| formula | symmetry | theory | remark | result |
|---|---|---|---|---|
| Mg$_{3}$PN | #221 | r²SCAN | - | elastic constant (C11) 209 GPa; elastic constant (C12) 45.9 GPa; elastic constant (C44) 89.0 GPa |
| Hf$_{4}$PdCu | #65 | r²SCAN | - | elastic constant (C44) 70.7 GPa; elastic constant (C55) 81.7 GPa; elastic constant (C66) 68.4 GPa |
| K$_{2}$NaFeO$_{3}$ | #67 | r2SCAN+U | - | elastic constant (C44) 17.0 GPa; elastic constant (C55) 39.0 GPa; elastic constant (C66) 23.2 GPa |
| Sr$_{2}$ZnMoN$_{4}$ | #59 | r²SCAN | elastically unstable | elastic constant (C11) 186 GPa; elastic constant (C12) 47.0 GPa; elastic constant (C13) 56.3 GPa; elastic constant (C22) 182 GPa; elastic constant (C23) 78.0 GPa; elastic constant (C33) 191 GPa |
| TbTe$_{3}$ | #63 | r2SCAN+rVV10 | - | elastic constant (C44) 14.9 GPa; elastic constant (C55) 54.7 GPa; elastic constant (C66) 15.7 GPa |
| Sc$_{5}$SiTe$_{5}$ | #12 | r2SCAN+rVV10 | - | elastic constant (C11) 117 GPa; elastic constant (C12) 21.6 GPa; elastic constant (C13) 34.9 GPa; elastic constant (C22) 152 GPa; elastic constant (C23) 21.8 GPa; elastic constant (C33) 117 GPa |
| MoPt$_{3}$Zn$_{2}$ | #123 | r²SCAN | - | elastic constant (C11) 415 GPa; elastic constant (C12) 84.0 GPa; elastic constant (C13) 175 GPa; elastic constant (C33) 288 GPa; elastic constant (C44) 95.1 GPa; elastic constant (C66) 72.0 GPa |
| YZr2Zn3 | P4/mmm | r²SCAN | - | elastic constant (C11) 128 GPa; elastic constant (C12) 77.4 GPa; elastic constant (C13) 77.5 GPa; elastic constant (C33) 129 GPa; elastic constant (C44) 65.0 GPa; elastic constant (C66) 65.8 GPa |
| C$_{15}$H$_{9}$N | #43 | r2SCAN+rVV10 | - | elastic constant (C44) 6.2 GPa; elastic constant (C55) 1.0 GPa; elastic constant (C66) 1.8 GPa |
| ottemannite Sn2S3 | Pnma | r2SCAN+rVV10 | - | elastic constant (C44) 19.3 GPa; elastic constant (C55) 19.6 GPa; elastic constant (C66) 32.2 GPa |
| BaCuZnSi$_{2}$ | #119 | r²SCAN | - | elastic constant (C11) 127 GPa; elastic constant (C12) 45.3 GPa; elastic constant (C13) 51.3 GPa; elastic constant (C33) 122 GPa; elastic constant (C44) 70.0 GPa; elastic constant (C66) 48.3 GPa |
| Bi2SnSe4 | Cmcm | r2SCAN+rVV10 | - | elastic constant (C44) 0.7 GPa; elastic constant (C55) 13.9 GPa; elastic constant (C66) 31.4 GPa |